First-principles data

According to r2SCAN, ZrTi3Pd12 [P4/mmm] has a Bader volume averaged over Zr sites of 12.3 Å^3, a Bader volume averaged over Ti sites of 9.7 Å^3 and a Bader volume averaged over Pd sites of 16.6 Å^3.
According to r²SCAN+rVV10, BaUTe6 [P21/c] has a total magnetic moment per atom of 0.00 μB/atom.
At the r²SCAN+U level, La3Np2O10 [P-1] shows an atomic volume of 14.3 Å³ per atom.
According to r²SCAN+U, NiTi(PO4)2 [R3] has a Bader volume averaged over Ni sites of 9.7 Å^3, a Bader volume averaged over Ti sites of 6.8 Å^3, a Bader volume averaged over P sites of 2.8 Å^3 and a Bader volume averaged over O sites of 14.9 Å^3.
At the r²SCAN+U level, BiMnVO5 [P-1] shows an electron m* at 4° relative to the c axis of 1.4 m0, an electron effective mass at 8° from the normal to the ac plane of 6.2 m0 and an electron m* at 14° relative to the a axis of 12 m0.
According to r2SCAN, Hf2Ga3 [P4/m] has a plasma frequency ωp of 3.94 eV, a Fermi-surface rms average of vF of 4.87 ×10⁵ m/s, a resistivity–mean free path product (ρλ) of 16.7 ×10⁻¹⁶ Ω m², a minimum plasma frequency of 3.35 eV, a maximum plasma frequency of 4.21 eV and an electrical resistivity times electron mean free path (ρ·λ) for transport along the best axis of 15.7 ×10⁻¹⁶ Ω m².
According to r²SCAN+rVV10, C18H8BrCl2F3N4 [P-1] has a C–H nearest-neighbor distance of 1.08 angstrom, a C–N nearest-neighbor distance of 1.16 angstrom, a C–F nearest-neighbor distance of 1.34 angstrom, a nearest-neighbour N–N distance of 1.34 angstrom, a nearest-neighbour C–C distance of 1.38 angstrom and a C–Cl nearest-neighbor distance of 1.72 angstrom.
At the HSE06 level, C16H12N4O2S [P-1] shows a computed energy band gap of 1.25 eV.
According to r2SCAN, La3Ag2Al [P4/mmm] has a ρλ along the worst axis of 23.3 ×10⁻¹⁶ Ω m².
At the r²SCAN+U level, Ba3CeCr2O9 [C2] shows a spacing between the uppermost valence band and the next one of like spin of 0.01 eV.
At the r2SCAN level, La2Ni3Ga5 [Ibam] shows a Bader volume averaged over La sites of 21.3 Å^3, a Bader volume averaged over Ni sites of 16.1 Å^3 and a Bader volume averaged over Ga sites of 17.4 Å^3.
At the r2SCAN level, PtCu3 [I4/mmm] shows an imaginary part of the interband dielectric function at 3 eV of 10 and an imaginary part of the interband dielectric function at 5 eV of 4.5.